Task: estimate the r²SCAN result for Ta at the Σ3 (111)[1-10] symmetric tilt grain boundary in bcc W (1.44 solute atoms per nm²) (remark: this method missed its lab check).
Answer: segregation energy from its most stable site in bulk W (negative if bound) (most stable site) -0.22 eV